Calculated properties

## Sr3Pd7Ag2 (R-3m)
DFT-r2SCAN results
V/N: 19.9 A^3/atom

## SrCaCuSe3 (Cmcm)
r²SCAN+rVV10 results
V/N: 24.5 A^3/atom

## CaLaCuFeO6 (Pc)
r²SCAN+U results
V/N: 11.2 A^3/atom

## Tl3In2I5 (C2/m)
r²SCAN+rVV10 results
V/N: 41.5 A^3/atom